First-principles data

WTi3Mo2C6 in C2/m was studied in vdW-DF2, where its DOS within ~0.4 eV of E_F equals 0.353 states/eV per atom.

Indium substituting for silver in SrAg2GaSn in #107 (1 in 10) was studied in BEEF-vdW (remark: doubtful: it includes the strain energy of another functional's geometry), where its substitution energy equals -0.1 eV.

Chromium substituting for boron in w-BN (1 in 24) was studied in r2SCAN meta-GGA, where its cell length a equals 2.586 Å, its lattice constant c equals 4.234 Å, its average nearest-neighbor distance at the 4-coordinate dopant site equals 1.851 Å and its ΔV/V (per-atom volumes) equals 3.686 %.

Within HSE03, TaPd in #129 is found to have a DOS within ~0.4 eV of E_F of 0.453 states/eV per atom.

Cd substituting for Al in WAl12 in Im-3 (1 in 24) was studied in r2SCAN meta-GGA, where its DOS within ~0.4 eV of E_F equals 0.356 states/eV per atom.

Ta5VSi2 in P-4m2 was studied in r2SCAN meta-GGA, where its DOS within ~0.4 eV of E_F equals 0.953 states/eV per atom, its Hill shear modulus equals 75.96 GPa, its modulus of elasticity (Hill average) equals 202.8 GPa, its polycrystalline Poisson's ratio ν (Hill average) equals 0.335, its longitudinal sound speed in the polycrystalline material equals 4.831 km s⁻¹ and its aggregate shear-wave velocity V_S equals 2.406 km s⁻¹.

A neutral Sn vacancy in TiSn3S7Se in R3m (24-atom cell) was studied in r2SCAN meta-GGA, where its mean outward displacement of first-shell atoms from the defect site equals -0.169 Å and its maximum host-atom displacement equals 0.916 Å.

A neutral gallium antisite on the palladium site in YRh2PdGa4 in #166 (32-atom cell, from the pure elements) was studied in HSE06 hybrid DFT (remark: doubtful: it includes the strain energy of another functional's geometry), where its formation enthalpy equals 2.4 eV.